Computed values

Crystal	Method	Result
R-3m Y2C(0001) on R3m InSe(0001)	r2SCAN+rVV10	shortest distance across 2.93 Å; interface dipole -0.187 eV
fcc Ag(111)/orthorhombic P(010) interface	r2SCAN+rVV10	shortest distance across 2.65 Å; interface dipole -0.0640 eV
cubic RuAl(110)/tetragonal InGaAs<sub>2</sub>(100) [zincblende (110)] interface	r2SCAN+rVV10	shortest distance across 2.39 Å; interface dipole 0.520 eV
fcc Au(100)/rock-salt CdO(100) interface	r2SCAN+rVV10	shortest distance across 2.42 Å; interface dipole 0.823 eV
Fm-3m Au(111) on P-43m Cu3TaS4(110)	r2SCAN+rVV10	shortest distance across 2.52 Å
fcc Pt(100)/β-BeO<sub>2</sub>H<sub>2</sub>(001) interface	r2SCAN+rVV10	shortest distance across 2.16 Å; interface dipole 1.43 eV
cubic RuAl(110)/hexagonal SrAgP(0001) interface, lattice match 3	r2SCAN+rVV10	shortest distance across 2.23 Å; interface dipole 0.539 eV
P63/mmc Nd(0001) on P-3m1 HfS2(0001)	r2SCAN+rVV10	shortest distance across 2.82 Å; interface dipole -1.77 eV